DFT results

When Li₂Cu₈B₁₉C₂₂N₁₉I₁₀ [P1, No. 1] is calculated with r2SCAN+rVV10, the volume is 14.0 Å³/atom.
We ran r²SCAN on NaMgPd₃Hg₄ [P6/mmm, No. 191] and found that its volume is 21.7 Å³/atom.